Calculated properties

When a neutral vacant gallium site (next to 2 As, 1 P and 1 Sb) in Ga6PAs4Sb in Pm (24-atom cell, from the pure elements) is calculated with HSE (remark: doubtful: it includes the strain energy of another functional's geometry), the ΔEf is 3.5 eV.

We ran r²SCAN on a neutral native antimony interstitial in TlSbO3 in R-3 (30-atom cell, from the pure elements) and found that its ΔEf is 2.7 eV.

We ran SCAN on a neutral native palladium interstitial in kotulskite (palladium monotelluride) in P63/mmc (32-atom cell, Te-rich) (remark: doubtful: it includes the strain energy of another functional's geometry) and found that its ΔEf is 1.3 eV.

When a neutral vacant sulfur site (next to 1 Hf and 2 V) in VHf3S2Se6 in Cm (36-atom cell, from the pure elements) is calculated with r2SCAN+D3(BJ), the ΔEf is 1.5 eV.

When a neutral vacant nitrogen site (site 6 of 8) in SnGe2Si3N8 in Pm (28-atom cell, from the pure elements) is calculated with GGA-PBEsol, the ΔEf is 3.1 eV.

We ran GGA-PBEsol on a neutral zinc-on-scandium antisite in ZnCdSc4O8 in F-43m (28-atom cell, from the pure elements) and found that its ΔEf is 7.3 eV.

We ran LDA on a neutral vacant cesium site in CdKCs2F6 in C2/m (30-atom cell, from the pure elements) (remark: doubtful: it includes the strain energy of another functional's geometry) and found that its ΔEf is 6.7 eV.

When a neutral Cu-on-Cd antisite (site 1 of 2) in CuCd2InSe4 in Cm (32-atom cell, from the pure elements) is calculated with GGA-PBEsol, the ΔEf is 1.0 eV.

We ran rVV10 on a neutral cobalt-on-plutonium antisite in Co2PuSi2 in Fmmm (30-atom cell, from the pure elements) (remark: doubtful: it includes the strain energy of another functional's geometry) and found that its ΔEf is 3.3 eV.

We ran GGA-PBEsol on a neutral gallium-on-indium antisite (site 2 of 3) in Al2GaIn3P6 in Pm (24-atom cell, from the pure elements) and found that its ΔEf is -0.4 eV.

When a neutral Ti vacancy (site 2 of 3) in Ti3Ta2Al2C3 in R3m (40-atom cell, from the pure elements) is calculated with SOGGA (remark: doubtful: it includes the strain energy of another functional's geometry), the ΔEf is 5.3 eV.

We ran GGA-PBEsol on a neutral tin-on-sodium antisite in Na2SnF6 (sodium hexafluorostannate(IV)) in P-31m (27-atom cell, from the pure elements) and found that its ΔEf is 4.2 eV.

When neutral interstitial hydrogen in ScRbS2O8 in P-3 (36-atom cell, from the pure elements) is calculated with r2SCAN+rVV10, the ΔEf is 2.3 eV.

When a neutral vacant palladium site (site 3 of 4) in Pd4Zr3Sb4 in P1 (33-atom cell, from the pure elements) is calculated with r2SCAN+SOC (remark: doubtful: it includes the strain energy of another functional's geometry), the ΔEf is 1.3 eV.

When a neutral vacant silicon site (9-fold site) in Rh6YSi4 in P-6m2 (33-atom cell, from the pure elements) is calculated with r2SCAN-L (remark: doubtful: it includes the strain energy of another functional's geometry), the ΔEf is 3.8 eV.

When a neutral vacant sulfur site (site 2 of 8) in Mo2TiWS8 in P3m1 (36-atom cell, from the pure elements) is calculated with HSE06+D3(BJ) (remark: doubtful: it includes the strain energy of another functional's geometry), the ΔEf is 3.9 eV.